Simulation summary

With PET-OMAD-S (machine-learned potential), we obtain for Ge2Si (C2/m) an elastic Debye temperature θD of 371.6 K.